Calculated properties

DD-PBE0 on HSE06 geometries run on hexagonal boron nitride, boron-site magnesium adjacent to nitrogen on the boron site, at the measured lattice, charge 0, spin 1/2, about C1 symmetry, nucleus: B with 3 N at 1.43 to 1.47 Å, 2.45 Å from the atom with the most spin finished: isotropic ¹¹B hyperfine coupling constant = -3.11 MHz, axial part b of the boron-11 hyperfine tensor (where A∥ = a + 2b) = 0.76 MHz, CQ(¹¹B) = 3.49 MHz, Voronoi spin population of the atom = 0.006 electrons